DFT results

* lead cadmium sulfide (PbCd₂S₃) [Cc, monoclinic], chemically ordered, Cc: HSE (remark: doubtful: it includes the strain energy of another functional's geometry) configurational energy (Imm2 ordering taken as zero) -1.971 meV/atom
* Ga₃PAs₂ [Cm, monoclinic], chemically ordered, Cm: PBE+D3(BJ) (remark: doubtful: it includes the strain energy of another functional's geometry) configurational energy (Imm2 ordering taken as zero) 2.202 meV/atom